* reaction HCOOH* → HCO* + OH* on Ru(0001) precovered with 2.9 tmm per nm², 1.02 nm² cell, tmm: trimethylenemethane: harmonic transition-state theory on rev-vdW-DF2 (remark: this method missed its lab check on clean surfaces' barriers; an adsorbed state may be short-lived) log10 of the backward rate constant in s⁻¹ (300 °C, per site at unit coverages) 8.2